With DFT (r2SCAN), we obtain for Cs2 O12 Pu1 U3 (space group R-3m, #166) an energy above hull of 22 meV/atom, a cohesive energy of 6.22 eV/atom, a density of 6.65 g/cm³ and a formation energy with spin-orbit coupling of -3.215 eV/atom.
With DFT (r2SCAN), we obtain for SrPtF6 (space group R-3m) a bulk modulus of 66 GPa.
With r2SCAN+rVV10, we obtain for Mg1 Rb2 Sb2 Yb1 (space group P-4m2, #115) a calculated least direct gap with spin-orbit coupling of 0.14 eV.
Calculations on C12H12O3 (space group P-1) with r2SCAN+rVV10 shifted to the HSE06 gap yield an onset of direct absorption at 1 per μm of 3.15 eV, a calculated onset above band gap of 0.13 eV, an onset of direct absorption at 10 per μm of 3.39 eV, a direct absorption at 589 nm of 0.00 per μm and an efficiency of an ideal solar cell 0.5 μm thick by direct absorption of 3.0 %.
With DFT (r2SCAN), we obtain for Cu1 Pd7 Pt4 (space group P-3m1, #164) a volume of 14.8 Å³ per atom.
With r2SCAN+rVV10, we obtain for Fr1 Gd1 Hg1 Se3 (space group Cmcm, #63) a formation energy of -1.43 eV per atom.
With r2SCAN+rVV10, we obtain for C14H17NO3 (space group Cc) an electrons per atom (filled shells, N 2p) of 3.6 and a band centre from the valence band top (filled shells, N 2p) of -6.35 eV.
Calculations on Tl(NO3)3·3H2O (space group R-3, #148) with r2SCAN+rVV10 yield a mean Bader charge (Tl) of 1.80 e, a mean Bader charge (N) of 0.89 e, a mean Bader charge (H) of 0.65 e and a mean Bader charge (O) of -0.69 e.
Calculations on ScNbAl4 (space group F-43m) with DFT (r2SCAN) yield a reflectance (450 nm) of 55 %, a reflectance (550 nm) of 58 %, a reflectance (633 nm) of 59 % and a reflectance (650 nm) of 59 %.
Calculations on Ca5V3O12F (calcium fluorovanadate) (space group P-1, #2) with r2SCAN shifted to the HSE06 gap yield an onset of direct absorption at 1 per μm of 5.56 eV, a calculated onset above band gap of 0.02 eV, an onset of direct absorption at 10 per μm of 5.64 eV, a direct absorption at 589 nm of 0.00 per μm and an efficiency of an ideal solar cell 0.5 μm thick by direct absorption of 0.0 %.
Calculations on In2 Ti1 Zr2 (space group C2/m, #12) with DFT (r2SCAN) yield a resistivity times mean free path along worst axis of 42.3 ×10⁻¹⁶ Ω m².
With r2SCAN+rVV10, we obtain for K2P (space group R-3m) a field gradient Vzz (P) of 10.6 ×10²¹ V/m² and a field gradient's asymmetry (P) of 0.00.
With DFT (r2SCAN), we obtain for Al3 Cu1 Ni6 (space group P21/m, #11) a field gradient Vzz (Cu) of 1.44 ×10²¹ V/m², a field gradient's asymmetry (Cu) of 0.01, a quadrupole coupling size (Cu) of 7.64 MHz and a highest NQR line (Cu) of 3.82 MHz.
Calculations on the 193Ir Mössbauer parameters of Ca3 Ge3 Ir1 (space group Cmcm, #63) with DFT (r2SCAN) yield an isomer shift against Ir metal (Ir) of -0.04 mm/s.
With DFT (r2SCAN), we obtain for Al2 Cu7 Y3 (space group R-3m, #166) an interband ε2 (0.5 eV) of 78, an interband ε2 (0.75 eV) of 49, an interband ε2 (1 eV) of 42, an interband ε2 (1.25 eV) of 32, an interband ε2 (1.5 eV) of 20 and an interband ε2 (2 eV) of 13.
With DFT (r2SCAN), we obtain for B1 Ce1 Pt3 (space group P4mm, #99) a reflectance (450 nm) of 55 %, a reflectance (550 nm) of 53 %, a reflectance (633 nm) of 62 % and a reflectance (650 nm) of 61 %.
Calculations on Ba(OH)Br (barium hydroxybromide) (space group Pnma, #62) with DFT (r2SCAN) yield an electrons per atom (filled shells, Ba 5p) of 5.9, a band centre from the valence band top (filled shells, Ba 5p) of -10.33 eV, an electrons per atom (filled shells, O 2p) of 5.3, a band centre from the valence band top (filled shells, O 2p) of -1.58 eV, an electrons per atom (filled shells, H 1s) of 0.3 and a band centre from the valence band top (filled shells, H 1s) of -4.32 eV.
With DFT (r2SCAN), we obtain for La1 Pd1 Y1 Zn1 (space group Amm2, #38) a quadrupole coupling size (Zn) of 10.6 MHz and a highest NQR line (Zn) of 3.16 MHz.
Calculations on Au1 Cu2 Mg2 Sc2 Zn1 (space group P-4m2, #115) with DFT (r2SCAN) yield a field gradient Vzz (Sc) of 0.80 ×10²¹ V/m², a field gradient's asymmetry (Sc) of 0.98, a quadrupole coupling size (Sc) of 4.25 MHz, a highest NQR line (Sc) of 0.816 MHz, a field gradient Vzz (Mg) of 0.16 ×10²¹ V/m² and a field gradient's asymmetry (Mg) of 0.98.
Calculations on Sr3SnAt2 (space group Immm) with r2SCAN+rVV10 yield a formation energy of -1.21 eV per atom.
With r2SCAN+rVV10, we obtain for Ba2 Ca1 Sb2 (space group Ibam, #72) a field gradient Vzz (Ba) of -7.96 ×10²¹ V/m², a field gradient's asymmetry (Ba) of 0.71, a quadrupole coupling size (Ba) of 45.4 MHz, a highest NQR line (Ba) of 24.5 MHz, a field gradient Vzz (Ca) of 1.57 ×10²¹ V/m² and a field gradient's asymmetry (Ca) of 0.25.
Calculations on In1 Ir2 Si1 Sr2 (space group P4mm, #99) with DFT (r2SCAN) yield a states at Fermi level with spin-orbit coupling of 0.45 per eV per atom.
Calculations on Np1 Pd2 Rb2 Se4 (space group C2/m, #12) with r2SCAN+rVV10 yield a calculated band gap with spin-orbit coupling of 0.00 eV.
With DFT (r2SCAN), we obtain for Bi1 O6 Pd1 Sb1 (space group P-31c, #163) a mean electron effective mass of 1.50 electron masses.